Simulation summary

When an indium-on-tantalum substitution (In_Ta) in tetragonal TiTaN2 [I4_1/amd] (chemically ordered alloy) is calculated with DFT-r2SCAN (remark: not checked against measurements), the solution energy (against bulk In and bulk Ta) is 3.68 eV.
We ran optB86b-vdW on r2SCAN geometries on a hafnium-on-aluminum substitution (Hf_Al) in cubic ScAl [Pm-3m] (chemical potentials bounded by the elemental phases or spontaneous vacancy formation, competing compounds not considered) (remark: not checked against measurements) and found that its solution energy (Sc-rich, Hf from bulk Hf) is -0.09 eV and its solution energy (Al-rich, Hf from bulk Hf) is 0.86 eV.
We ran PBEsol on r2SCAN geometries on a lithium-on-zirconium substitution (Li_Zr) in orthorhombic ZrSi2 [Cmcm] (remark: not checked against measurements) and found that its solution energy (against bulk Li and bulk Zr) is 2.50 eV.
We ran r2SCAN+rVV10 on one Ar atom in non-crystalline GeO2 (most favorable site in one cell, center to nearest glass atom 2.97 Å before insertion, shortest contact after insertion 3.08 Å for Ar–O) (remark: not checked against measurements; a learned potential made the glass) and found that its solution energy (from the free gas, negative if bound) is -0.23 eV and its zero-point correction to the solution energy is 0.01 eV.
We ran RPBE on rescaled r2SCAN geometries on Cl trapped at a vacancy of W in WSi2 [I4/mmm] (Cl next to 5 Si, including the vacancy's formation, Cl taken from HCl with release of H2, removed W referred to the pure element) (remark: not checked against measurements; vacancy energies converge slowly with the cell's size in this crystal) and found that its solution energy (without zero-point energy) is 6.81 eV and its solution energy (with zero-point energy from r2SCAN) is 6.82 eV.
We ran RPBE on r2SCAN geometries on Re on Nb's site in NbB2 [P6/mmm] (remark: not checked against measurements) and found that its solution energy (against bulk Re and bulk Nb) is 2.85 eV.
When C bound to the Ta vacancy in hexagonal TaSi2 [P6_222] (4 Si around C, vacancy creation plus C insertion, diamond and elemental Ta reservoirs) is calculated with DFT-r2SCAN (remark: not checked against measurements), the solution energy (without zero-point energy) is 5.80 eV.
When an antimony-on-nitrogen substitution (Sb_N) in trigonal V2N [P-31m] (most favorable crystallographically distinct site) is calculated with optB86b-vdW on r2SCAN geometries (remark: not checked against measurements), the solution energy (against bulk Sb and N2) is 8.90 eV.